Mo2SSe2Te (space group No. 156), -2.25% uniaxial strain along [0001] by MACE-MPA-0+D3(BJ) (machine-learned potential) -> energy relative to the unstrained structure 1.901 meV/atom, longitudinal stress in uniaxial tension (+) or compression (−) -1.394 GPa